Computed values

formula & space group & method & result \\
\hline
ordered MoSb0.5P0.5 & #31 & r2SCAN & formation energy -0.20 eV/atom \\
lautite (CuAsS) & #62 & r²SCAN+D4 & density of states N(E) averaged over approximately E_F ± 0.4 eV 0.071 states/eV per atom \\
RbAcS2 & #194 & EV93 & mean clamped-ion dielectric constant 3.993; polarization-averaged long-wavelength refractive index 1.998; optical anisotropy Δn (n_e − n_o) -0.184 \\
In3AsSb2 & #156 & PET-OMAD-S (machine-learned potential) & formation energy -0.10 eV/atom \\